SrCaCu2As2 (P-3m1) was studied in SevenNet-0 (machine-learned potential), where its elastic constant C44 equals 19.68 GPa, its Poisson's ratio (Hill average) equals 0.320, its longitudinal speed of sound in a polycrystal equals 4.175 km/s, its transverse speed of sound in a polycrystal equals 2.146 km/s and its elastic Debye temperature equals 257.6 K.
A Ru-on-Ir substitution (RuIr) in NiAs-type IrSb (1 out of 24) was studied in r²SCAN+SOC, where its density of states within about 0.4 eV of the Fermi level equals 0.488 states/eV per atom.
Within r²SCAN, the (100) surface of CaFeO2Cl (C2/m) (4.7 Å film) (remark: not the ground state; doubtful) is found to have a work function of 4.68 eV.
Within r²SCAN, Sn3Ge3Cl16 (P1) is found to have a mean electron effective mass of 1.65 electron masses.